DFT results

(010) HfO$_{4}$Sn surface [Cmmm], film 13.7 angstroms in thickness
functional: HSE06@PBE
theoretical energy gap: 3.66 eV

(001) Hf$_{4}$N$_{5}$Sc surface [I4/m], film 9.0 angstroms in thickness
functional: MACE-MPA-0 (machine-learned potential)
surface formation energy: 1.43 J/m^2

(11-20) hexagonal antiperovskite Ba$_{3}$NSb surface, film 11.4 angstroms in thickness
functional: RPBE
E$_{vac}$ − E$_{CBM}$: 0.54 eV

ZrCuSiAs [P4/nmm], (100) surface, 7.3 Å film
functional: PBE
electronic DOS in a window of about ±0.2 eV centered on the Fermi energy: 0.509 states/eV per atom